crystal, space group, method, result
YHf2Ga9, P4/mmm, r2SCAN, main component Vzz of the EFG tensor at Y 3.13 ×10²¹ V/m²; quadrupole asymmetry parameter for yttrium 0.00; main component Vzz of the EFG tensor at Hf -4.90 ×10²¹ V/m²; quadrupole asymmetry parameter for hafnium 0.00; abs(CQ) for Hf 399 MHz; highest nuclear quadrupole resonance frequency of hafnium 85.6 MHz
RhPt7Bi2Sb2, "I4/mmm, #139", r2SCAN, main component Vzz of the EFG tensor at Rh 3.29 ×10²¹ V/m²; quadrupole asymmetry parameter for rhodium 0.00; main component Vzz of the EFG tensor at Bi -12.3 ×10²¹ V/m²; quadrupole asymmetry parameter for bismuth 0.00; abs(CQ) for Bi 126 MHz; highest nuclear quadrupole resonance frequency of bismuth 20.9 MHz
Sc3ZnAl3Ge2, P-62m, r2SCAN, main component Vzz of the EFG tensor at Ge -6.10 ×10²¹ V/m²; quadrupole asymmetry parameter for germanium 0.00; abs(CQ) for Ge 28.9 MHz; highest nuclear quadrupole resonance frequency of germanium 4.82 MHz
SrLaMg2, "P4/mmm, #123", r2SCAN, main component Vzz of the EFG tensor at Sr 2.73 ×10²¹ V/m²; quadrupole asymmetry parameter for strontium 0.00; abs(CQ) for Sr 20.1 MHz; highest nuclear quadrupole resonance frequency of strontium 3.36 MHz; main component Vzz of the EFG tensor at La -3.05 ×10²¹ V/m²; quadrupole asymmetry parameter for lanthanum 0.00